Computed values

- diamond cubic elemental silicon, N–O defect pair (N_i–O_i), charge -1, Cs symmetry, atom: the defect's O, with 2 Si as neighbours: r2SCAN meta-GGA Si–O–Si bond angle 143 degrees